Simulation summary

1. monoclinic gallium sesquioxide, Mg–C defect pair (Mg_Ga–C_O), charge 0, spin 1/2, on the O site with 3 Ga at a mean 1.91 Å and the Ga site with 6 O at a mean 2.00 Å, about C1 symmetry, nucleus: O with 3 Ga at 1.82 to 2.00 Å, 2.74 Å from the atom with the most spin: r²SCAN on HSE06 geometries (remark: in a test radical the isotropic part was over 25% off the all-electron value) ¹⁷O Fermi contact term -22.7 MHz, electron–nuclear dipolar coupling constant T for ¹⁷O (A∥ = A_iso + 2T) -4.81 MHz
2. a 3-atom Pd cluster on bare Ge(100), with buckled dimers (p(2×2)), lowest form found, including any reaction with the surface: r²SCAN+rVV10 (remark: an atom lies within the surface; the lowest form lies wholly beneath the top layer; it reacts with the surface, and a lower structure may well be missing) shortest Pd-Pd bond length in the cluster 2.84 Å, closest contact with a surface Ge atom 2.44 Å, net atomic charge summed over the cluster, Bader method -1.07 e, Hirshfeld-partitioned net spin moment on the supported cluster 0.0 μB, adhesion energy of the cluster to the support, without cluster relaxation energy (positive = attractive) 10.69 eV